Calculated properties

When La-doped layered hexagonal Al₀.₆₇Sc₀.₃₃N (16.7% of cation sites, layers held flat) (wz (0001) in-plane lattice, ε_∥ = -3%, 1 SQS, Al₂₄Sc₁₆La₈N₄₈) is calculated with r2SCAN (remark: not checked against measurements), the unit-cell parameter a is 3.320 angstrom and the c-axis length is 5.439 angstrom.
We ran r2SCAN on wz-AlN:Zn,Si with 8.33% Zn and 8.33% Si as percentages of all cation sites ((0001) film, +1% epitaxial strain, one Al₄₀Zn₄Si₄N₄₈ SQS supercell) (remark: not checked against measurements) and found that its unit-cell parameter a is 3.136 angstrom and its c-axis length is 4.967 angstrom.
When LaPt2Ge2 (P4/nmm) is calculated with r2SCAN, the a-axis lattice constant is 4.421 angstrom and the unit cell dimension c is 9.967 angstrom.
We ran HSE06 on cation-codoped polar orthorhombic ZrO₂ containing Sc (6.25% of cation sites) and Nb (6.25% of cation sites) (unstressed, disorder represented by a single Zr₂₈Sc₂Nb₂O₆₄ quasirandom cell) (remark: not checked against measurements) and found that its unit-cell parameter a is 5.260 angstrom, its unit-cell edge b is 5.040 angstrom and its c-axis length is 5.071 angstrom.